Computed values

crystal & space group & functional & energy of mixing from Cd2SSe and Zn2SSe in the P-4m2 structure [meV/atom] \\
\hline
ZnCd3S2Se2 & Fmm2 & PBE & 5.331 \\